Simulation summary

| compound | space group | system | theory | remark | result | experiment |
|---|---|---|---|---|---|---|
| rhombohedral Mg3N2 | R-3c | (11-20)-oriented surface, 8.1-Å-thick slab | sX-LDA | - | calculated band gap 0.89 eV | bulk Mg3N2 (anti-bixbyite, Ia-3): band gap 2.8 eV |
| monoclinic S3SeSn4Te4 | Cm | - | rVV10 | - | density of states within about 0.4 eV of the Fermi energy 0.306 states/eV per atom; ΔE_mix vs. P21/m SnSTe and P21/m SnSeTe 0.669 meV per atom | - |
| Ti2FeIr | P4/mmm | neutral Fe-on-Ti antisite, 32-atom cell, from the pure elements | PET-OMat-S (machine-learned potential) | - | defect formation enthalpy ΔH_f 1.01 eV | - |
| monoclinic Bi4GeO10Si | Cm | - | SCAN | doubtful: it includes the strain energy of another functional's geometry | ΔE_mix vs. Cmc21 Bi2SiO5 and Cmc21 Bi2GeO5 3.531 meV per atom | - |
| monoclinic BBrCl4Sc4 | C2/m | (010)-oriented surface, 7.1-Å-thick slab | r2SCAN meta-GGA | - | density of states within about 0.2 eV of the Fermi energy 0.565 states/eV per atom | - |
| cubic Ba3F8Ra | Pm-3m | - | DFT (PBEsol) | - | hole eff. mass (directional harmonic avg.) 2.854 m_e; polycrystalline shear modulus in the Voigt-Reuss-Hill approximation 25.00 GPa; VRH Young's modulus 65.88 GPa; ω_max(Γ) of the simulation cell 316.9 1/cm; ΔE_mix vs. Fm-3m RaF2 and Fm-3m BaF2 2.431 meV per atom; Poisson's ratio (Voigt–Reuss–Hill average) 0.318 | - |
| HfZrTi3N5 | R3m | neutral H interstitial, 40-atom cell | DFT (PBEsol) | - | density of states within about 0.4 eV of the Fermi energy 0.365 states/eV per atom | - |
| orthorhombic Au4Nb3Ta2Zr | Amm2 | - | PET-MAD-S 1.6 (machine-learned potential) | - | bulk modulus K 148 GPa | - |
| rhombohedral Bi2FeMgO6 | R3 | - | r2SCAN meta-GGA | - | lattice parameter along the a axis 5.547 angstrom; c-axis length 13.76 angstrom | - |
| orthorhombic CO2Ti6 | Pnnm | (001)-oriented surface, 13.3-Å-thick slab | HSE06 hybrid DFT | - | calculated band gap 0.00 eV | - |
| Rb2AgNbSe4 | Fddd | (100) surface, 6.0 Å film | HSE06 hybrid DFT | - | ionisation energy 4.33 eV | - |
| tetragonal CuNiPd | I4mm | - | DFT (PBEsol) | - | longitudinal sound velocity v_l (polycrystalline) 5.242 km/s; v_t (polycrystal) 2.542 km/s; Debye temperature (elastic) 369.8 K | - |
| trigonal CaGeSr | P31m | sodium-on-strontium substitution, substitution level 1/9 | HSE06 hybrid DFT | - | calculated HOMO-LUMO gap 0.000 eV | - |
| monoclinic MgRhZn | Pm | - | r2SCAN+SOC | - | density of states within about 0.4 eV of the Fermi energy 0.257 states/eV per atom | - |
| F2OPt | - | chlorine-on-fluorine substitution (2-fold site) in a sheet, substitution level 1/16 | SOGGA | doubtful | E_vac − E_CBM 7.48 eV | - |
| LuPtAl | Pnma | (010) surface, 8.7 Å film | MACE-MPA-0 (machine-learned potential) | - | surface energy σ 1.37 J/m2 | - |
| orthorhombic Ca2MgPt2 | Immm | (100)-oriented surface, 8.6-Å-thick slab | r2SCAN meta-GGA | - | mean nearest-neighbour distance 2.707 angstrom; film thickness measured between the outermost atomic centers 6.571 angstrom; smallest interatomic separation 2.579 angstrom | - |
| cubic CoF6Rb2 | Fm-3m | - | rSCAN | doubtful: it includes the strain energy of another functional's geometry | enthalpy of formation -2.48 eV per atom | - |
| hexagonal CsI3Mg | P63/mmc | - | HSE06 hybrid DFT | - | calculated band gap 4.17 eV | band gap 4.8 eV (CsNiCl3 type, approximate value) |
| monoclinic LiO3Ru | C2/m | - | vdW-DF2 | doubtful: it includes the strain energy of another functional's geometry | enthalpy of formation -1.52 eV per atom | - |
| rhombohedral ordered Ta0.25Nb0.75Fe2 | R3m | - | r2SCAN meta-GGA | - | lattice parameter along the a axis 4.868 angstrom; c-axis length 23.84 angstrom | - |
| monoclinic SSeSn2Te2 | Pm | - | vdW-DF3-opt2 | - | calculated band gap 0.00 eV | - |
| Fe3Al2Si3 | P-1 | W substituting for Fe (8-fold site), 1 in 12 | r2SCAN meta-GGA | - | lattice parameter along the a axis 4.609 angstrom; lattice parameter b 6.313 angstrom; c-axis length 7.466 angstrom; average bond length at the dopant site (8 nearest neighbors) 2.536 angstrom; relative variation of the volume per atom 2.950 % | - |
| TaNbCN | P3m1 | Pb substituting for Ta (next to 6 C), 1 in 12 | r2SCAN meta-GGA | - | density of states within about 0.4 eV of the Fermi energy 0.353 states/eV per atom | - |